First-principles data

Within r2SCAN with HSE06 band edges, the point defect V_F in ZnAu₂F₈ (#14) (site 4e at 0.07 0.1 0.19, in the growth that favours it most) (remark: further charges may be stable) is found to have a formation energy at the VBM for charge state +1 of -0.50 eV, a formation energy at the VBM for charge state 0 of 1.02 eV and a formation energy at the VBM for charge state -1 of 4.82 eV. Within r2SCAN with HSE06 band edges, the point defect V_O in Sr₂MgMoO₆ (#87) (site 4e at 0 0 0.26, in the growth that favours it most) (remark: further charges may be stable) is found to have a formation energy at the VBM for charge state +2 of -5.05 eV and a formation energy at the VBM for charge state +1 of -2.44 eV. Within r2SCAN+rVV10 with HSE06 band edges, the point defect V_F in C₇H₁₀Al₃FNO₁₂P₃ (#2) (in equilibrium with the phases into which the crystal would decompose) (remark: further charges may be stable) is found to have a formation energy at the VBM for charge state +1 of -2.80 eV. Cu on Ga's site in AgCuGa2Se4 (I-4) (site 2d at 0 0.5 0.75, in the growth that favours it most) was studied in r2SCAN with HSE06 band edges (remark: further charges may be stable), where its formation energy at the VBM for charge state -1 equals 1.03 eV and its formation energy at the VBM for charge state -2 equals 2.15 eV. Within r2SCAN with HSE06 band edges, the point defect V_O in Ba₂HfTiO₆ (#99) (site 1b at 0.5 0.5 0.96, in the growth that favours it most) (remark: further charges may be stable) is found to have a formation energy at the VBM for charge state +2 of -6.64 eV and a formation energy at the VBM for charge state +1 of -3.27 eV. Within r2SCAN with HSE06 band edges, the point defect Liᵢ in oldhamite (CaS) (in the growth that favours it most) is found to have a formation energy at the VBM for charge state +1 of -1.92 eV and a formation energy at the VBM for charge state 0 of 1.45 eV. The point defect V_Sc in Sr₃ScP₃ (#14) (in the growth that favours it most) was studied in r2SCAN+rVV10 with HSE06 band edges (remark: further charges may be stable), where its formation energy at the VBM for charge state -3 equals 7.05 eV. Within r2SCAN with HSE06 band edges, the point defect V_Ge in Be₂GeSiP₄ (#82) (in the growth that favours it most) (remark: further charges may be stable) is found to have a formation energy at the VBM for charge state +2 of 1.72 eV, a formation energy at the VBM for charge state +1 of 2.00 eV, a formation energy at the VBM for charge state 0 of 2.81 eV, a formation energy at the VBM for charge state -1 of 4.89 eV, a formation energy at the VBM for charge state -2 of 6.34 eV and a formation energy at the VBM for charge state -3 of 8.23 eV.